formula & space group & method & modulus of rigidity (G) [GPa] & elastic modulus (E) [GPa] \\
\hline
Al₂₂Mg₇O₄₀ & Cm, No. 8 & r2SCAN & 112 & 284 \\